Calculated properties

[ωB97M-V//ωB97X-D3(BJ)] gaseous HfCp(OMe)2, name: (cyclopentadienyl)dimethoxohafnium: Hf 5d weight in the hole orbital created by vertical ionization = 62 %, Hf 6s weight in the hole orbital created by vertical ionization = 28 %, C 2p weight in the hole orbital created by vertical ionization = 5 %, ionized-orbital character not attributable to occupied free-atom shells (vertical ionization) = 4 %, RMS radius of the vertically ionized orbital = 1.8 Å
[ωB97M-V//ωB97X-D3(BJ)] gaseous HfI2, name: hafnium diiodide (remark: spin-contaminated): Hf 5d weight in the hole orbital created by vertical ionization = 48 %, Hf 6s weight in the hole orbital created by vertical ionization = 46 %, ionized-orbital character not attributable to occupied free-atom shells (vertical ionization) = 5 %, RMS radius of the vertically ionized orbital = 1.7 Å